crystal; symmetry; system; theory; remark; net spin on all the O atoms [electrons]; net spin on all the Sr atoms [electrons]; net spin on all the Ti atoms [electrons]; net spin on all the W atoms [electrons]
tetragonal SrTiO₃; I4/mcm, #140; W_Ti defect, q = +1, S = 1/2, approximately C1 symmetry; HSE06 hybrid DFT; some of the distortion may be the host's own; 0.13; 0.02; 0.42; 0.44